Calculated properties

Compound & Case & Functional & Remark & +1/0 trap level above the valence band edge of amorphous InGaZnO$_{4}$ [eV] \\
\hline
W_Ga+H near the a-SiO$_{2}$/a-InGaZnO$_{4}$ interface (model 2) & 1.8 Å from interface 1 on the amorphous InGaZnO$_{4}$ side & TASK & one site in one model; the glass itself may hold the carrier; the passivant doesn't stay bonded at the defect; includes a wider rearrangement of the stack; not checked against measurements & 2.22 \\